formula & symmetry & case & functional & result \\
\hline
Sn2NbVB4O6N4 & P312 & - & r²SCAN & E_f -1.8 eV/atom \\
Ca7Nb2O12 & R32 & (01-12) slab & r²SCAN & r2SCAN E_ads(H2, molecular) -0.18 eV \\
NbW2B & P4_2/n & - & r²SCAN & elastic shear modulus 123 GPa; tensile modulus 322 GPa \\
Zr3Ta8C7 & P-3m1 & single copper impurity atom & GGA-PBEsol & solution energy of Cu relative to its pure element 3.01 eV; enthalpy of solution of Cu at saturation 3.01 eV; Cu-induced volume change per dopant atom -2.5 Å³; heat of solution at saturation minus that from the element 0.00 eV \\
LaCo & Cmcm & - & r²SCAN & total magnetic moment per atom 0.0 μ_B/atom \\
NaGaSi2O6 & Pbca & - & BEEF-vdW & total magnetic moment per atom 0.0 μ_B/atom \\
Sr4Zn2Sb2S3 & P-3m1 & - & r2SCAN+rVV10 & E_f -1.6 eV/atom \\
Mn3Co2 & R-3m & - & OFR2 & E_f 0.1 eV/atom \\
Sr2Ca7(O2)(OH)16 & C2/m & - & r²SCAN & elastic shear modulus 17 GPa; tensile modulus 43 GPa \\
K2NiO2 & I4/mmm & - & r²SCAN & elastic shear modulus 16 GPa; tensile modulus 42 GPa \\
BaMg16Zn15Te32 & C2 & - & HSEsol & D_calc 4.66 g/cm^3; energy relative to the most stable decomposition products 44 meV atom⁻¹ \\
Be4ON2 & Fd-3m & - & r2SCAN+rVV10 & E_f -1.6 eV/atom \\